DFT results

rhombohedral CuGdO2(11-20) (space group R-3m, #166), 5.4 Å thick film; DFT-PBEsol; E_vac − E_VBM 3.3 eV
cubic AuMg7 (space group Fm-3m, #225), neutral Au-on-Mg antisite defect (AuMg) (next to 2 Au and 10 Mg), calculated in a cell of 64 atoms; DFT-PBEsol (remark: doubtful); D(E) averaged from about 0.4 eV below to about 0.4 eV above E_F 0.478 states/eV per atom
trigonal Ga2LaNi2Sc (space group P-3m1, #164); r²SCAN+rVV10; atomic volume 18 A^3/atom
rhombohedral N2YZr (space group R-3m, #166), Hf substitutional on Zr (HfZr), site fraction 1/7; DFT-r2SCAN; D(E) averaged from about 0.4 eV below to about 0.4 eV above E_F 0.215 states/eV per atom
Li2TlAsSeS3 (space group Cm); DFT-PBEsol; calculated bandgap 1.0 eV
monoclinic Br5Fr2Na3(010) (space group C2/m, #12), 9.3 Å thick film; DFT-HSE06; calculated bandgap 4.8 eV
monoclinic AsMgPSi(010) (space group Cc, #9), 4.1 Å thick film; DFT (LDA); E_vac − E_VBM 5.7 eV
orthorhombic Cu10MgSr (space group Pmmm, #47); MS-PBEl; D(E) averaged from about 0.4 eV below to about 0.4 eV above E_F 0.328 states/eV per atom